According to PBEsol, ordered Si-for-N substitution (1 per 8 N sites) in GaN (P6_3mc) (wurtzite structure, neutral Ga8N7Si cell of symmetry P3m1, in tension along [0001], other stresses relaxed) has a σ_true (tension, ε = 10.6%) of 21.0 GPa, a σ_true (tension, ε = 10.9%) of 20.1 GPa and a σ_true (tension, ε = 12.5%) of 16.2 GPa.

At the RPBE level, hexagonal AlN (P6_3mc) (wurtzite structure, under a constant hydrostatic pressure of 4 GPa, in tension along [2-1-10], other stresses relaxed, stress and strain counted from the hydrostatic state) shows a σ_true (tension, ε = 1%) of 3.10 GPa, a σ_true (tension, ε = 2.5%) of 7.47 GPa, a σ_true (tension, ε = 5%) of 14.0 GPa, a σ_true (tension, ε = 7.5%) of 19.7 GPa, a σ_true (tension, ε = 10%) of 24.7 GPa and a σ_true (tension, ε = 12.5%) of 28.7 GPa.

At the PBEsol level, W (Im-3m) (in uniaxial strain normal to (111), lateral lattice held) shows a σ_true (tension, ε = 36%) of 52.8 GPa and a σ_true (tension, ε = 39%) of 52.0 GPa.

At the PBEsol level, an ordered alloy with Sn on 1 of 16 Si sites in Si (Fd-3m) (neutral Si15Sn cell of symmetry F-43m, in tension along [111], other stresses relaxed) shows a σ_true (tension, ε = 1%) of 1.63 GPa, a σ_true (tension, ε = 2.5%) of 4.00 GPa, a σ_true (tension, ε = 5%) of 7.74 GPa, a σ_true (tension, ε = 7.5%) of 11.1 GPa, a σ_true (tension, ε = 10%) of 14.0 GPa and a σ_true (tension, ε = 12.5%) of 16.3 GPa.

According to PBEsol, cubic MgO (Fm-3m) (in tension along [111], other stresses relaxed) has a σ_true (tension, ε = 1%) of 3.35 GPa, a σ_true (tension, ε = 2.5%) of 8.34 GPa, a σ_true (tension, ε = 5%) of 16.5 GPa, a σ_true (tension, ε = 7.5%) of 24.2 GPa, a σ_true (tension, ε = 10%) of 31.5 GPa and a σ_true (tension, ε = 12.5%) of 38.3 GPa.

At the r²SCAN level, cubic InP (F-43m) (under a constant hydrostatic tension of 2 GPa, in tension along [100], other stresses relaxed, stress and strain counted from the hydrostatic state) shows a σ_true (tension, ε = 15%) of 10.5 GPa, a σ_true (tension, ε = 17.5%) of 12.2 GPa, a σ_true (tension, ε = 20%) of 13.8 GPa, a σ_true (tension, ε = 22.5%) of 15.2 GPa, a σ_true (tension, ε = 25%) of 16.5 GPa and a σ_true (tension, ε = 27.5%) of 17.4 GPa.

At the RPBE level, cubic Rh (Fm-3m) (in tension along [210], other stresses relaxed) shows a σ_true (tension, ε = 1%) of 3.29 GPa, a σ_true (tension, ε = 2.5%) of 7.77 GPa, a σ_true (tension, ε = 5%) of 13.9 GPa, a σ_true (tension, ε = 7.5%) of 17.9 GPa, a σ_true (tension, ε = 8.8%) of 18.9 GPa and a σ_true (tension, ε = 10%) of 19.4 GPa.

At the PBEsol level, InSb (F-43m) (in tension along [111], other stresses relaxed) shows a σ_true (tension, ε = 1%) of 0.67 GPa, a σ_true (tension, ε = 2.5%) of 1.69 GPa, a σ_true (tension, ε = 5%) of 3.31 GPa, a σ_true (tension, ε = 7.5%) of 4.79 GPa, a σ_true (tension, ε = 10%) of 6.03 GPa and a σ_true (tension, ε = 12.5%) of 7.06 GPa.

At the r²SCAN level, cubic AlNi (Pm-3m) (under a constant hydrostatic pressure of 8 GPa, in tension along [100], other stresses relaxed, stress and strain counted from the hydrostatic state) (remark: past the first instability in r2SCAN) shows a σ_true (tension, ε = 70%) of 52.4 GPa.

According to RPBE, trigonal SiO2 (P3_121) (α-quartz structure, in uniaxial strain normal to (11-20), lateral lattice held) has a σ_true (tension, ε = 1.2%) of 1.12 GPa, a σ_true (tension, ε = 2.1%) of 2.16 GPa, a σ_true (tension, ε = 3%) of 3.37 GPa, a σ_true (tension, ε = 3.4%) of 4.13 GPa, a σ_true (tension, ε = 3.8%) of 4.86 GPa and a σ_true (tension, ε = 4.5%) of 6.34 GPa.

At the RPBE level, hexagonal Ru (P6_3/mmc) (under a constant hydrostatic pressure of 4 GPa, in tension along [2-1-10], other stresses relaxed, stress and strain counted from the hydrostatic state) shows a σ_true (tension, ε = 1%) of 4.59 GPa, a σ_true (tension, ε = 2.5%) of 10.7 GPa, a σ_true (tension, ε = 5%) of 19.1 GPa, a σ_true (tension, ε = 7.5%) of 24.8 GPa, a σ_true (tension, ε = 10%) of 28.2 GPa and a σ_true (tension, ε = 12.5%) of 29.0 GPa.

According to RPBE, cubic TiN (Fm-3m) (under a constant hydrostatic pressure of 8 GPa, in tension along [111], other stresses relaxed, stress and strain counted from the hydrostatic state) has a σ_true (tension, ε = 15%) of 57.2 GPa and a σ_true (tension, ε = 17.5%) of 65.1 GPa.

At the r²SCAN level, cubic Al (Fm-3m) (under a constant hydrostatic pressure of 4 GPa, in tension along [111], other stresses relaxed, stress and strain counted from the hydrostatic state) shows a σ_true (tension, ε = 15%) of 14.0 GPa.

According to PBEsol, cubic CoSi2 (Fm-3m) (fluorite-type structure, in tension along [100], other stresses relaxed) has a σ_true (tension, ε = 1%) of 1.37 GPa, a σ_true (tension, ε = 2.5%) of 3.18 GPa, a σ_true (tension, ε = 5%) of 5.94 GPa, a σ_true (tension, ε = 7.5%) of 8.59 GPa, a σ_true (tension, ε = 10%) of 11.0 GPa and a σ_true (tension, ε = 12.5%) of 13.3 GPa.

According to PBEsol, rhombohedral TaLiO3 (R3c) (LiNbO3-type structure, in tension along [10-1-1], other stresses relaxed) has a σ_true (tension, ε = 1%) of 2.30 GPa, a σ_true (tension, ε = 2.5%) of 5.20 GPa, a σ_true (tension, ε = 5%) of 8.52 GPa, a σ_true (tension, ε = 6.2%) of 9.57 GPa, a σ_true (tension, ε = 7.5%) of 10.1 GPa and a σ_true (tension, ε = 8.5%) of 10.2 GPa.

According to RPBE, MoSi2 (I4/mmm) (C11b structure, in uniaxial strain normal to (001), lateral lattice held) has a σ_true (tension, ε = 1.2%) of 5.46 GPa, a σ_true (tension, ε = 3%) of 12.6 GPa, a σ_true (tension, ε = 6%) of 21.6 GPa and a σ_true (tension, ε = 9%) of 27.6 GPa.